Simulation summary

[PBE] bcc vanadium, biaxially strained by +1% in the (001) plane: product of resistivity and electron mean free path in the ab plane = 3.583 10⁻¹⁶ Ω m², (ρλ)_c = 3.459 10⁻¹⁶ Ω m², strain energy = 1.713 meV per atom, average in-plane stress (tensile positive) = 2.266 GPa
[r²SCAN] face-centered cubic palladium, biaxially strained by -3% in the (001) plane: product of resistivity and electron mean free path in the ab plane = 4.101 10⁻¹⁶ Ω m², (ρλ)_c = 4.411 10⁻¹⁶ Ω m², strain energy = 11.75 meV per atom, average in-plane stress (tensile positive) = -4.586 GPa
[LDA] hexagonal close-packed titanium: product of resistivity and electron mean free path in the ab plane = 12.41 10⁻¹⁶ Ω m², (ρλ)_c = 9.658 10⁻¹⁶ Ω m²
[r²SCAN] trigonal WMoCSi [P3m1]: product of resistivity and electron mean free path in the ab plane = 20.83 10⁻¹⁶ Ω m², (ρλ)_c = 11.32 10⁻¹⁶ Ω m²
[r²SCAN] α-diplatinum silicide, biaxially strained by -3% in the (001) plane: product of resistivity and electron mean free path in the ab plane = 13.22 10⁻¹⁶ Ω m², (ρλ)_c = 6.514 10⁻¹⁶ Ω m², strain energy = 34.93 meV per atom, average in-plane stress (tensile positive) = -12.20 GPa
[LDA] NiAs-type SnCu, under an applied pressure of 6 GPa: product of resistivity and electron mean free path in the ab plane = 8.342 10⁻¹⁶ Ω m², (ρλ)_c = 10.16 10⁻¹⁶ Ω m²
[r²SCAN] rock salt titanium mononitride [Fm-3m], [001] axis strained uniaxially by +3.6%: product of resistivity and electron mean free path in the ab plane = 5.928 10⁻¹⁶ Ω m², (ρλ)_c = 6.289 10⁻¹⁶ Ω m², strain energy = 19.77 meV per atom, stress along the uniaxial loading direction (positive for tension) = 16.74 GPa
[PBEsol] B2 AuZn [Pm-3m], +1.6% equibiaxial strain in (001), other strain components zero: product of resistivity and electron mean free path in the ab plane = 8.289 10⁻¹⁶ Ω m², (ρλ)_c = 8.210 10⁻¹⁶ Ω m², strain energy = 6.264 meV per atom, average in-plane stress (tensile positive) = 4.138 GPa